At the rev-vdW-DF2 level, Cp adsorbed on Ir(211) precovered with 5.5 O per nm² (1.09 nm² cell) (remark: this method missed its lab check on clean surfaces) shows an E_f (vs. CH4(g), H2(g)) of 4.29 eV and a weakening of adsorption relative to the clean surface (positive if weaker) of 1.14 eV.